Computed values

* boron nitride (space group No. 216), point defect Cr_B, charge -1, spin 2, about Cs symmetry, nucleus: B with 4 N at 1.50 to 1.59 Å, 2.59 Å from the atom with the most spin: HSE (remark: in a test radical the isotropic part was over 25% off the all-electron value) isotropic hyperfine parameter a for ¹¹B 2.32 MHz, ¹¹B anisotropic hyperfine constant b (A∥ = a + 2b) 1.26 MHz